{"compound": "C₁₀H₆Br₂N₂O₄", "space_group": "P1̄, #2", "method": "mBEEF", "calculated energy band gap [eV]": 1.63}
{"compound": "CsH₃Cd₂S₂O₁₀", "space_group": "C2/m, #12", "system": "in the unit cell of CsH₃Cu₂S₂O₁₀", "method": "HSE", "calculated energy band gap [eV]": 5.07}
{"compound": "Al₂CS", "space_group": "I4̄2d, #122", "method": "GGA-PBEsol", "calculated energy band gap [eV]": 1.56}
{"compound": "InGeP", "space_group": "P3m1", "method": "HSE", "calculated energy band gap [eV]": 0.00}
{"compound": "Ni₂PtGe₄", "space_group": "R3̄m, #166", "method": "r2SCAN+rVV10", "calculated energy band gap [eV]": 0.00}
{"compound": "ZnMgLi₂Na₂Te₄", "space_group": "Cm, #8", "system": "+3.6% axial strain along [010] at fixed cross-section", "method": "HSE", "calculated energy band gap [eV]": 1.88}
{"compound": "CuLa₂P₂O", "space_group": "C2/m, #12", "method": "GGA-PBEsol", "calculated energy band gap [eV]": 0.00}
{"compound": "α-tetrathiafulvalene (C₆H₄S₄)", "system": "(001) in-plane biaxial strain of +1.5%", "method": "r2SCAN+D3(BJ)", "calculated energy band gap [eV]": 1.50}
{"compound": "Sn3Zn3Se4Te2", "space_group": "P3m1", "system": "on the lattice of Hg3Zn3Se4Te2", "method": "GGA-PBEsol", "calculated energy band gap [eV]": 0.00}
{"compound": "CdHgMgS₃", "space_group": "P3m1, #156", "method": "r²SCAN", "calculated energy band gap [eV]": 1.02}
{"compound": "ordered InAs₀.₈₇₅Sb₀.₁₂₅", "space_group": "P4̄m2, #115", "system": "(001) in-plane biaxial strain of +1.2%", "method": "HSE", "calculated energy band gap [eV]": 0.15}
{"compound": "CdHg₄Se₂Te₃", "space_group": "R3m, #160", "method": "SG4", "calculated energy band gap [eV]": 0.00}
{"compound": "ZnMnSi", "space_group": "P4/nmm", "method": "HSE", "remark": "not the ground state; doubtful: the cell isn't fully relaxed", "calculated energy band gap [eV]": 0.00}
{"compound": "ordered In₀.₅Al₀.₅S", "space_group": "C2/c, #15", "system": "in the unit cell of InAlSe₂", "method": "SCAN0", "calculated energy band gap [eV]": 2.16}
{"compound": "C₂H₆O₆", "space_group": "P2₁/c, #14", "method": "DD-RSH-CAM", "calculated energy band gap [eV]": 8.50}
{"compound": "Sc4N2Te3", "space_group": "Pnma", "method": "r2SCANh", "calculated energy band gap [eV]": 1.84}
{"compound": "Au₆Si", "space_group": "R3̄, #148", "method": "HSE", "calculated energy band gap [eV]": 0.00}
{"compound": "Pd₃Te₈", "space_group": "R3̄, #148", "system": "at a pressure of 8 GPa", "method": "HSE", "calculated energy band gap [eV]": 0.00}
{"compound": "SnAl₂CdO₆", "space_group": "P3̄m1, #164", "system": "(0001) in-plane biaxial strain of +1%", "method": "rev-vdW-DF2", "calculated energy band gap [eV]": 0.00}
{"compound": "Al₂Ga₃Hf₃", "space_group": "Pmmm, #47", "system": "in the unit cell of Ti₃Ga₃Al₂", "method": "GGA-PBEsol", "calculated energy band gap [eV]": 0.00}
{"compound": "AlIrF₆", "space_group": "R3̄, #148", "method": "HSE", "calculated energy band gap [eV]": 4.40}
{"compound": "Cu2CdSiS4", "space_group": "Pmn21", "system": "at 7.5 GPa", "method": "HSE", "calculated energy band gap [eV]": 2.67, "measured": "Cu2CdSiS4 (wurtz-stannite, Pmn21) at ambient pressure: band gap = 2.45 eV (300 K, indirect)"}
{"compound": "AlGa₂BN₄", "space_group": "Pm, #6", "method": "r²SCAN", "calculated energy band gap [eV]": 3.38}
{"compound": "Al₂HgPo₄", "space_group": "I4̄, #82", "system": "(001) in-plane biaxial strain of +3%", "method": "HSE12s", "calculated energy band gap [eV]": 0.82}